non-crystalline Ge-As-Se (31 at.% As and 30 at.% Se, balance Ge) by r2SCAN (remark: a learned potential made the glass) -> dielectric constant κ (static) 17.6
non-crystalline Si-Al-La-O (cation ratio Si:Al:La = 50:35:15) by r2SCAN (remark: a learned potential made the glass) -> dielectric constant κ (static) 8.38
non-crystalline Zn-Mg-Al-Ga-O (cation ratio Zn:Mg:Al:Ga = 49:26:18:7) by r2SCAN (remark: a learned potential made the glass) -> dielectric constant κ (static) 11.8
non-crystalline ZTO (Zn:Sn = 77:23) by r2SCAN (remark: a learned potential made the glass) -> dielectric constant κ (static) 12.7
amorphous Ta58Sc27Hf15 oxide by r2SCAN (remark: a learned potential made the glass) -> dielectric constant κ (static) 19.0
non-crystalline Al₂₄Zr₉.₃Hf₈.₉O₂₈.₉N₂₈.₉ by r2SCAN (remark: a learned potential made the glass) -> dielectric constant κ (static) 19.3
non-crystalline Al₂₄.₄Hf₁₄.₉O₄₉.₂N₁₁.₅ by r2SCAN (remark: a learned potential made the glass) -> dielectric constant κ (static) 13.2
non-crystalline In-Si-Ga-W-O (cation ratio In:Si:Ga:W = 61:21:11:7) by r2SCAN (remark: a learned potential made the glass) -> dielectric constant κ (static) 12.9
amorphous Ta73Al21Ti6 oxide by r2SCAN (remark: a learned potential made the glass) -> dielectric constant κ (static) 14.5
non-crystalline Al-Ti-La-Sr-O (cation ratio Al:Ti:La:Sr = 59:25:11:5) by r2SCAN (remark: a learned potential made the glass) -> dielectric constant κ (static) 12.7
non-crystalline Ti-Al-Hf-O (cation ratio Ti:Al:Hf = 41:40:19) by r2SCAN (remark: a learned potential made the glass) -> dielectric constant κ (static) 16.9
non-crystalline Y-Zr-Ta-O (cation ratio Y:Zr:Ta = 68:18:14) by r2SCAN (remark: a learned potential made the glass) -> dielectric constant κ (static) 18.5
non-crystalline Hf-Zr-Al-O (cation ratio Hf:Zr:Al = 36:35:29) by r2SCAN (remark: a learned potential made the glass) -> dielectric constant κ (static) 17.2
non-crystalline Al-Ti-Hf-Zr-O (cation ratio Al:Ti:Hf:Zr = 45:29:17:9) by r2SCAN (remark: a learned potential made the glass) -> dielectric constant κ (static) 15.3
non-crystalline Hf-Al-Zr-O (cation ratio Hf:Al:Zr = 52:32:16) by r2SCAN (remark: a learned potential made the glass) -> dielectric constant κ (static) 15.7
non-crystalline Hf₁₇.₂Al₁₀.₄Zr₁₀.₄Y₂O₃₂.₄N₂₇.₆ by r2SCAN (remark: a learned potential made the glass) -> dielectric constant κ (static) 24.3
amorphous Al65P24B11 oxide by r2SCAN (remark: a learned potential made the glass) -> dielectric constant κ (static) 6.18
non-crystalline Sn-Zn-Ga-O (cation ratio Sn:Zn:Ga = 37:33:30) by r2SCAN (remark: a learned potential made the glass) -> dielectric constant κ (static) 14.0
non-crystalline In-Sn-Al-Zn-O (cation ratio In:Sn:Al:Zn = 50:28:16:6) by r2SCAN (remark: a learned potential made the glass) -> dielectric constant κ (static) 15.0
non-crystalline Si₂₃.₅Mg₁₅Zr₂O₄₆.₄N₁₃.₁ by r2SCAN (remark: a learned potential made the glass) -> dielectric constant κ (static) 8.08
amorphous Ge31Sb27Te42 by r2SCAN (remark: a learned potential made the glass) -> dielectric constant κ (static) 34.7
non-crystalline SiAlOxNy (Si:Al = 82:18, O:N = 58:42) by r2SCAN (remark: a learned potential made the glass) -> dielectric constant κ (static) 6.18
non-crystalline Hf-Ba-Ti-O (cation ratio Hf:Ba:Ti = 48:40:12) by r2SCAN (remark: a learned potential made the glass) -> dielectric constant κ (static) 15.7
amorphous Ta58Ga19Ti16Nb7 oxide by r2SCAN (remark: a learned potential made the glass) -> dielectric constant κ (static) 20.3
amorphous Al40La34Hf26 oxide by r2SCAN (remark: a learned potential made the glass) -> dielectric constant κ (static) 16.5
amorphous Si86P14 oxide by r2SCAN (remark: a learned potential made the glass) -> dielectric constant κ (static) 3.93
non-crystalline Hf₂₀.₈Al₉.₅Si₇.₆O₄₄.₈N₁₇.₄ by r2SCAN (remark: a learned potential made the glass) -> dielectric constant κ (static) 15.4
non-crystalline Hf₂₉Ba₁₃.₇O₂₈.₇N₂₈.₇ by r2SCAN (remark: a learned potential made the glass) -> dielectric constant κ (static) 18.2
non-crystalline As-Te-Se-Sb (30 at.% Te, 17 at.% Se and 10 at.% Sb, balance As) by r2SCAN (remark: a learned potential made the glass) -> dielectric constant κ (static) 24.7
non-crystalline Sn-Zn-Ga-O (cation ratio Sn:Zn:Ga = 69:25:6) by r2SCAN (remark: a learned potential made the glass) -> dielectric constant κ (static) 15.4
amorphous Hf46Al37Nb17 oxide by r2SCAN (remark: a learned potential made the glass) -> dielectric constant κ (static) 16.6
non-crystalline Te-Sb-In-Ge (32 at.% Sb, 20 at.% In and 8 at.% Ge, balance Te) by r2SCAN (remark: a learned potential made the glass) -> dielectric constant κ (static) 34.5